Simulation summary

Within r²SCAN+rVV10, a neutral In vacancy defect in InGaB2N4 in I-42m (periodic cell with 32 atoms) is found to have a calculated maximum bandgap in the neighbourhood of the Fermi energy of 0.767 eV and a calculated HOMO-LUMO energy gap ΔE_HL of 0.000 eV.
Within HISS, CaRh2Ge2 in I4/mmm is found to have a D(E) averaged from about 0.4 eV below to about 0.4 eV above E_F of 0.228 states/eV per atom.
Within HSE06, a (101) slab of TaIr (slab thickness ca. 11 Å, Miller indices {210} in the underlying cubic lattice, Rh substitution at the outermost Ir positions) is found to have a D(E) averaged from about 0.2 eV below to about 0.2 eV above E_F of 0.708 states/eV per atom.
Within HSE06, a neutral Au vacancy defect in Cs4AuBr3 in Cmmm (periodic cell with 32 atoms) is found to have a calculated maximum bandgap in the neighbourhood of the Fermi energy of 3.081 eV, a calculated HOMO-LUMO energy gap ΔE_HL of 0.550 eV, a total spin magnetic moment of the cell of 1 Bohr magnetons and a largest on-site spin moment of 0.022 Bohr magnetons.
Within PBEsol, a neutral Ga-on-Cu antisite defect in BaCu2GaSe4 in I-42m (pure-element reservoirs, 32-atom supercell) is found to have a defect formation energy of -0.88 eV.
Ba2BiNbO6 in C2/m was studied in r²SCAN+rVV10 (remark: doubtful), where its m_h* (harmonic average over directions) equals 0.386 m0.
Within r2SCAN, Zr substituting for Ti in TiS in P63/mmc (1 in 18) is found to have a unit-cell parameter a of 3.278 angstrom, a lattice constant c of 6.455 angstrom, an average distance from the dopant site to its 6 nearest neighbors of 2.547 angstrom and a ΔV_atom/V_atom of 1.277 %.
Within r2SCAN, a neutral H interstitial in TaMoS2Te2 in Pm (24-atom cell) (remark: doubtful: the average over energy may be far from the value at the Fermi level itself, and can even change the other way) is found to have a D(E) averaged from about 0.4 eV below to about 0.4 eV above E_F of 0.462 states/eV per atom.